| Crystal | Symmetry | Case | Theory | Remark | Result | measured |
|---|---|---|---|---|---|---|
| Mg<sub>2</sub>Cu | P6<sub>2</sub>22, No. 180 | uniaxial strain ∥ [1-100]: +1% | r2SCAN | - | density of states within about 0.4 eV of the Fermi level 0.305 states/eV per atom; energy relative to the unstrained cell 0.386 meV/atom; uniaxial stress, positive in tension 0.767 GPa | - |
| TaNbP2 | Pmm2 | Pmm2 order with 38% unlike pairs | PBE | - | computed band gap 0.0 eV | - |
| GaAl<sub>2</sub> | Immm, No. 71 | - | MS2 | doubtful: it includes the strain energy of another functional's geometry | formation energy 0.0 eV per atom | - |
| Ga2Al2PAs3 | P-4m2 | +1% biaxial strain in the (001) plane | r2SCAN | - | lowest optical phonon at the zone centre (negative if imaginary) 77.21 cm⁻¹; mean electronic relative permittivity 9.446; long-wavelength refractive index (mean over directions) 3.073 | - |
| ordered SrHf<sub>0.5</sub>Zr<sub>0.5</sub>O<sub>3</sub> | Amm2, No. 38 | - | SevenNet-0 (machine-learned potential) | - | volume 15 Å³ per atom | - |
| CsTlBr<sub>2</sub> | P-3m1, No. 164 | - | PBE | - | hole mass (harmonic mean over directions) 1.657 m_e; shear modulus (Hill average) 5.39 GPa; Young's modulus (Hill average) 14.20 GPa; elastic constant C11 17.65 GPa; elastic constant C12 10.13 GPa | - |
| S (sulfur) | P3<sub>1</sub>21, No. 152 | - | HSE06@PBE | - | computed band gap 2.8 eV | S (orthorhombic, Fddd): band gap 2.6 eV |
| In<sub>2</sub>SbBi | P4mm, No. 99 | (110)-plane biaxial strain: +2.4%, cell clamped out of plane | PBE+D3(BJ) | doubtful | density of states within about 0.2 eV of the Fermi level 0.332 states/eV per atom; energy relative to the unstrained cell 9.063 meV/atom | - |
| CdS (cadmium sulfide) | P6<sub>3</sub>/mmc, No. 194 | 3 GPa | PBE | - | density 5.896 g/cm³; mean distance to the nearest neighbour 2.730 Å; shortest distance from Cd to another atom 2.730 Å | CdS (P63mc) at ambient pressure: density 4.82 g/cm³ (300 K) |
| ordered Ge<sub>1.5</sub>Si<sub>1.5</sub>N<sub>4</sub> | Pm, No. 6 | biaxially strained by +1.5% in the (001) plane | r2SCAN | - | hole mass (harmonic mean over directions) 1.186 m_e; mean in-plane stress, positive in tension 6.122 GPa | - |
| ordered Hf<sub>0.25</sub>Zr<sub>0.75</sub>O<sub>2</sub> | C222, No. 21 | biaxially strained by +1.5% in the (100) plane | HSE06@PBE | - | computed band gap 6.1 eV | - |
| TiMo | R-3m, No. 166 | - | LDA | - | volume 15 Å³ per atom | - |
| HfN (hafnium nitride) | P6<sub>3</sub>/mmc, No. 194 | 5 GPa, relaxed from the NiAs prototype | r2SCAN | - | density of states within about 0.2 eV of the Fermi level 0.322 states/eV per atom | - |
| Gd<sub>5</sub>Ru<sub>3</sub>Ga<sub>2</sub> | I2<sub>1</sub>3, No. 199 | - | PBE+U | - | magnetic moment 3.6 μB per atom | - |
| CuGaOTe | R3m | at 2 GPa | AM05 | - | density of states within about 0.2 eV of the Fermi level 0.390 states/eV per atom | - |
| B<sub>6</sub>N<sub>5</sub>As | Amm2, No. 38 | - | r2SCAN+D3(BJ) | - | volume 10 Å³ per atom | - |
| W<sub>3</sub>Ni<sub>2</sub>Al<sub>4</sub> | C222, No. 21 | - | PBEsol | - | density 10.21 g/cm³; mean distance to the nearest neighbour 2.530 Å; lattice constant a 4.715 Å; lattice constant b 8.047 Å; lattice constant c 6.663 Å; mean distance from the Ni site to its 10 nearest neighbours 2.640 Å | - |
| SnSi<sub>5</sub>C<sub>6</sub> | P3m1, No. 156 | uniaxial strain ∥ [0001]: +2.4%, transverse dimensions constant | PBE | - | electron effective mass 0.44 electron masses | - |
| Al2NP | P3m1 | -0.75% biaxial strain in the (0001) plane | PBE | - | lattice constant a 3.467 Å; lattice constant c 5.820 Å; density 2.712 g/cm³; mean distance to the nearest neighbour 2.037 Å; shortest distance from N to its first shell of neighbours 1.915 Å; longest distance from N to its first shell of neighbours 2.062 Å | - |
| InAlAsBi | R3m, No. 160 | - | SevenNet-l3i5 (machine-learned potential) | - | shear modulus (Hill average) 14.59 GPa; Young's modulus (Hill average) 39.10 GPa; elastic constant C11 59.34 GPa; elastic constant C12 29.08 GPa; elastic constant C13 29.18 GPa; elastic constant C33 74.34 GPa | - |
| In2GaN3 | I4/mmm | - | GW (G0W0 from PBE) | - | computed smallest direct gap 1.487 eV | - |
| 2H-ScCuO2 | P63/mmc | -1.2% biaxial strain in the (10-10) plane | rigid-ion Morse (force field) | - | energy relative to the unstrained cell 4.805 meV/atom; mean in-plane stress, positive in tension -5.183 GPa | - |
| ordered W<sub>0.5</sub>Mo<sub>0.5</sub>Se<sub>0.75</sub>Te<sub>1.25</sub> | P3m1, No. 156 | uniaxial strain ∥ [0001]: +2%, transverse dimensions constant | optB88-vdW | - | hole mass (harmonic mean over directions) 0.744 m_e | - |
| BaCaTi2O6 | Amm2 | - | mBJ | - | electron effective mass 0.92 electron masses | - |
| CaVO<sub>3</sub> | Cmcm, No. 63 | - | r2SCAN | - | magnetic moment 0.2 μB per atom | - |
| ordered Mg<sub>0.75</sub>Zn<sub>0.25</sub>O | Pmmm, No. 47 | - | PBEsol | - | static dielectric constant 13 | - |
| MoTaSe<sub>4</sub> | - | isolated sheet | PBE | - | mean distance to the nearest neighbour 2.579 Å; height between the outermost atoms 3.400 Å; lattice constant a 3.397 Å; lattice constant b 5.877 Å; mean distance from the Mo site to its 6 nearest neighbours 2.574 Å | - |
| Co<sub>6</sub>PtPd | P4/mmm, No. 123 | - | LDA | - | magnetic moment 1.3 μB per atom | - |
| Ni<sub>4</sub>AgCuSn<sub>2</sub> | Pm, No. 6 | +1.5% shear deformation between [001] and [010] | PBEsol | - | mean distance to the nearest neighbour 2.568 Å; shortest distance from Sn to its first shell of neighbours 2.574 Å; longest distance from Sn to its first shell of neighbours 2.794 Å | - |
| TaP2VO10 | Amm2 | - | r2SCAN | doubtful | electron effective mass 2.14 electron masses | - |
| AlBN<sub>2</sub> | R3m, No. 160 | - | PBEsol | - | lattice constant a 2.849 Å; lattice constant c 14.04 Å; density 3.322 g/cm³; mean distance to the nearest neighbour 1.642 Å | - |
| CuSbN<sub>2</sub> | I-42d, No. 122 | - | LDA | - | volume 13 Å³ per atom | - |